{"compound": "the reaction CCHCHCCHCC* → CCHCHC* + CHCC* on Mo(110)", "method": "harmonic transition-state theory on RPBE//rev-vdW-DF2", "log10(k1/s⁻¹), forward step, T = 200 °C": 2.1, "log10(k1/s⁻¹), forward step, T = 300 °C": 4.1, "log10(k1/s⁻¹), forward step, T = 400 °C": 5.5, "log10 of the reverse rate coefficient in s⁻¹ per surface site at 300 °C, for unit coverages of the reacting species": 1.7}
{"compound": "the gas-phase dissociation HfCl2(OH)2 → HfCl2(OH) + OH", "method": "CCSD(T)//ωB97X-D3(BJ)", "remark": "not checked against measurements", "BDE at 0 K [eV]": 5.76}
{"compound": "the gas-phase reaction Zr(OMe)3(SH) → Zr(OMe)3 + SH", "method": "a collision-limit estimate on CCSD(T)//PBE0-D3(BJ)", "remark": "not checked against measurements", "upper bound on log10(k∞/s⁻¹) at 200 °C": -23.5, "upper bound on log10(k∞/s⁻¹) at 300 °C": -16.2, "upper bound on log10(k∞/s⁻¹) at 400 °C": -11.1}
{"compound": "the gas-phase dissociative ionization e⁻ + CF2Br → CF2 + Br⁺ + 2 e⁻", "method": "ωB97M-V//ωB97X-D3(BJ)", "remark": "not checked against measurements", "0 K thermochemical limit for the reaction [eV]": 12.98}
{"compound": "GaSb", "space_group": "F-43m", "system": "Cd on Ga's site at the antiphase boundary on (110), charge -1", "method": "PBEsol on rescaled r2SCAN geometries (VASP)", "remark": "not checked against measurements", "ΔE_seg (site adjacent to the fault plane, nearest position, negative = segregation favored) [eV]": 0.210, "ΔE_seg (most favorable site near the fault, negative = segregation favored) [eV]": -0.028}
{"compound": "V_O + 2 F near the a-SiO2/a-InGaZnO4 interface", "system": "0.7 Å deep in a-InGaZnO4, measured from interface 2", "method": "hybrid DFT (HSE06)", "remark": "one site in one model; a lower structure may be missing; not checked against measurements", "ΔE of the passivation reaction with F2 molecules as reference, EF = midgap of a-InGaZnO4 (ΔE < 0 exothermic) [eV]": -5.02, "E_pass for passivation with 2 HF molecules and H2 evolution, negative if exothermic, EF = midgap of amorphous InGaZnO4 [eV]": 0.79}
{"compound": "3C-SiC", "system": "H incorporated on the C sublattice", "method": "DFT (r2SCAN)", "nearest-neighbor H-Si distance (charge state +3) [Å]": 1.95, "hydrogen displacement from the lattice site in the +3 charge state [Å]": 0.21}
{"compound": "O_3≡Si• center near the Si(110)/nitrided SiO2 interface", "system": "6.1 Å into the amorphous SiO2 from interface 1, total charge 0, reaction: Si• + H2 → Si-H + H", "method": "DFT (r2SCAN)", "remark": "one path at one site in one model; only H's modes are counted; the same calculation in HSE06 missed its lab check", "vibrational zero-point term in the forward activation barrier for ¹H [eV]": -0.115, "zero-point correction to the forward migration or reaction barrier for ²H [eV]": -0.081, "ZPVE correction to the reverse reaction barrier with H [eV]": -0.059, "change in reverse barrier height due to zero-point energy, D case [eV]": -0.042, "zero-point energy correction to the reaction energy, with hydrogen [eV]": -0.056, "difference in zero-point energy between products and reactants, with deuterium [eV]": -0.040}
{"compound": "amorphous SiO2 with 4.1 OH per nm²", "system": "F atom (in F5W; bonded to W; one of 5 alike) of reacted WF6 (split into F5W (on O) and F (on Si)), coverage 0.69 per nm²", "method": "r2SCAN+rVV10", "remark": "one small patch, and a learned potential made the glass; the surface is metastable, as it has a lower form; other products may be lower", "fluorine–tungsten bond length [Å]": 1.84, "height relative to the topmost heavy atom of the surface before adsorption [Å]": 2.0}
{"compound": "wurtzite GaN with In on 4.17% of the cation sites", "system": "stress-free, one quasi-random Ga46In2N48 cell", "method": "r2SCAN+rVV10", "remark": "this method missed its lab check", "εxx^∞ (x ⊥ c)": 5.46, "ε∞,∥": 5.63}
{"compound": "InGaZnO4 in a low-density amorphous state at 4.75 g/cm³", "system": "O atom (bonded to 3 In and 1 Ga; 2.75 Å from the defect) at an O vacancy holding one H (charge +1; as H on metal; the missing O was bonded to 3 In; nearest metals In at 2.0 Å, In at 2.2 Å, In at 2.3 Å, Ga at 3.2 Å and Zn at 3.6 Å)", "method": "DFT (r2SCAN)", "remark": "such values missed their lab check; a learned potential made the glass", "¹⁷O C_Q [MHz]": -0.60, "electric-field-gradient (EFG) asymmetry η": 0.77}
{"compound": "gaseous CH3CHCF3", "method": "ωB97M-V//ωB97X-D3(BJ)", "remark": "not checked against measurements", "adiabatic ionisation energy [eV]": 8.75}
{"compound": "Al(iPr-amd)(CH3)2(ads) on CoAl(110) (Al/Co surface plane)", "system": "iPr-amd: N,N'-diisopropylacetamidinate", "method": "r2SCAN+rVV10//rev-vdW-DF2", "remark": "the same calculation in rev-vdW-DF2 missed its lab check on binding energies; the slab's lower magnetic state isn't used", "G_ads (harmonic), 10 Pa, 200 °C [eV]": 0.10, "G_ads (harmonic), 10 Pa, 300 °C [eV]": 0.47, "G_ads (harmonic), 10 Pa, 400 °C [eV]": 0.82}
{"compound": "orthorhombic Pca2_1 ZrO2 with La and Ga on 3.12% and 3.12% of the cation sites and compensating V_O on 1.56% of the O sites", "system": "σ = 0, Zr30LaGaO63 SQS (one configuration), monodomain, direction 1 = longest axis, direction 3 = +P defined from the fluorite structure", "method": "DFT (r2SCAN)", "remark": "not checked against measurements", "elastic stiffness coefficient c11 (Voigt notation) [GPa]": 334, "elastic stiffness coefficient c22 (Voigt notation) [GPa]": 341, "elastic stiffness coefficient c33 (Voigt notation) [GPa]": 343, "elastic stiffness coefficient c23 (Voigt notation) [GPa]": 110, "elastic stiffness coefficient c13 (Voigt notation) [GPa]": 96, "elastic stiffness coefficient c12 (Voigt notation) [GPa]": 125}
{"compound": "fluorinated m-HfO2(-111) at a coverage of 18.3 F atoms nm⁻²", "system": "surface F atom (bonded to Hf; 0.5 Å below the adsorbate-free surface's top heavy atom) beside intact adsorbed MeOH, θ = 0.76 nm⁻²", "method": "PBEsol ΔSCF on r2SCAN+rVV10 geometries", "remark": "its lab check passed, but had no case like this; the surface is metastable, as it has a lower form; a bond of the surface opens", "F 1s binding energy (referenced to the vacuum level of the adsorbate-free surface, calibrated to one measured line) [eV]": 691.08}
{"compound": "two-atom system of uncharged B and Al in free space", "system": "lowest-lying state found, unrestricted orbitals", "method": "scalar-relativistic PBE0", "remark": "unlike r2SCAN's", "Nα − Nβ at R = 0.8 Å": 0.00}